Calculated properties

[PBEsol] Ge1 Mo1 Si3 W1 (Amm2, #38): E_form = -0.41 eV per atom
[LDA] rutile SnO2 (P42/mnm): E_form = -1.89 eV per atom; vs lab value: formation enthalpy = -138.8 kcal/mol (rutile)
[LDA] Fe2 S1 Te1 (P2₁/m, #11) (remark: doubtful: it includes the strain energy of another functional's geometry): E_form = -0.39 eV per atom
[PBE] HfTiN2 (P4/mmm) (remark: doubtful: it includes the strain energy of another functional's geometry): E_form = -1.84 eV per atom
[PBEsol] epsilon-TaN (P6̄2m, #189): E_form = -1.37 eV per atom; vs lab value: TaN (phase not stated): formation enthalpy = -58.2 kcal/mol (298 K)
[PBE] As4 Ga4 Sc1 Ta2 Y1 (C222, #21) (remark: doubtful: it includes the strain energy of another functional's geometry): E_form = -0.36 eV per atom
[PBEsol] galena (PbS) (Fm3̄m, #225): E_form = -0.56 eV per atom; vs lab value: formation enthalpy = -100.4 kJ/mol, or -0.5203 eV/atom (298 K)
[r2SCAN] La3 O14 Ta2 Y3 (Pm, #6): E_form = -3.75 eV per atom
[LDA] In2GaAl2Sb5 (Cm) (remark: doubtful: it includes the strain energy of another functional's geometry): E_form = -0.11 eV per atom
[MACE-MPA-0 (machine-learned potential)] Ba1 Cu2 O6 Sr3 (C2, #5): E_form = -2.16 eV per atom
[PBE] Bi1 I2 Mn2 Sb1 Se4 (Cm, #8) (remark: doubtful: it includes the strain energy of another functional's geometry): E_form = -0.38 eV per atom
[MACE-MPA-0 (machine-learned potential)] Nb2 Pd1 S3 Se3 (Cm, #8) (remark: doubtful: it includes the strain energy of another functional's geometry): E_form = -0.73 eV per atom
[MS2] Fe1 Hf1 Pb1 (P6̄2m, #189) (remark: doubtful: it includes the strain energy of another functional's geometry): E_form = 0.08 eV per atom
[r2SCAN] Cu1 Ga1 I4 (C2/m, #12), freestanding sheet, 1 monolayer (remark: doubtful: it includes the strain energy of another functional's geometry): E_form = -0.46 eV per atom
[PBE] TiVGe2 (Imm2) (remark: doubtful: it includes the strain energy of another functional's geometry): E_form = -0.25 eV per atom
[PBEsol] B1 VC: E_form = -0.53 eV per atom; vs lab value: formation enthalpy = -105.1 kJ/mol (B1, 298 K)
[PET-OMAD-S (machine-learned potential)] Al10As2Sb5P3 (Pm): E_form = -0.28 eV per atom
[MACE-MPA-0 (machine-learned potential)] Pd6SiGe2 (P-6): E_form = -0.59 eV per atom
[PBE+D3] Al1 In1 S3 (R3̄, #148) (remark: doubtful: it includes the strain energy of another functional's geometry): E_form = -0.89 eV per atom
[PET-OMAD-S (machine-learned potential)] Hg2SSe (P3m1): E_form = -0.19 eV per atom
[PET-OMat-S (machine-learned potential)] SiSn (Cm): E_form = 0.15 eV per atom
[PBE] spinel CuRh₂S₄ (Fd3̄m, #227): E_form = -0.45 eV per atom
[r2SCAN+rVV10] Mo1 Se3 Te1 W1 (Pmn2₁, #31) (remark: doubtful: it includes the strain energy of another functional's geometry): E_form = -0.53 eV per atom
[revTPSS] B1 P1 S4 (I4̄, #82) (remark: doubtful: it includes the strain energy of another functional's geometry): E_form = -0.27 eV per atom
[PBEsol] Si1 Ta2 V3 (P6₃/mmc, #194): E_form = -0.37 eV per atom
[optB88-vdW] As2 Ga1 In3 Sb2 (Pm, #6) (remark: doubtful: it includes the strain energy of another functional's geometry): E_form = 0.03 eV per atom
[PBEsol] Ge1 O6 Si1 Zr1 (P2, #3): E_form = -2.57 eV per atom
[PBEsol] Ge5 Mg2 O8 Sn1 (Pm, #6): E_form = -1.53 eV per atom
[r2SCAN] FeB-type YNi (remark: doubtful: it includes the strain energy of another functional's geometry): E_form = -0.39 eV per atom
[PET-OMat-S (machine-learned potential)] Ga1 In1 Se3 (R3c, #161): E_form = -0.41 eV per atom
[PBE] Mn2FeCo (P4mm): E_form = 0.04 eV per atom
[PBEsol] Ba1 Li4 P2 (I4₁/amd, #141): E_form = -0.68 eV per atom